{"formula": "gas-phase reaction Mo(thd)3 + NH3 → Mo(NH2)(thd)2 + Hthd", "case": "thd: 2,2,6,6-tetramethyl-3,5-heptanedionato", "xc": "transition-state theory on ωB97M-V", "remark": "not checked against measurements; a lower saddle may have been missed; the barrier from the reactants' complex may be much higher", "decadic logarithm of the rate per molecule (s⁻¹) at T = 200 °C with 100 Pa of the co-reactant": -20.9, "decadic logarithm of the rate per molecule (s⁻¹) at T = 300 °C with 100 Pa of the co-reactant": -17.2, "decadic logarithm of the rate per molecule (s⁻¹) at T = 400 °C with 100 Pa of the co-reactant": -14.5}